Calculated properties

Task: estimate the RPBE on r2SCAN geometries result for Cr on Ru's site at the top of the slip by 1/3[-12-10] on (10-10) in Ru (P63/mmc) (remark: not checked against measurements; the reference site may not be converged; this method finds another magnetic state).
Answer: segregation energy at the site closest to the fault plane (negative = bound) 0.041 eV and segregation energy at the lowest-energy site near the fault (negative = bound) -0.157 eV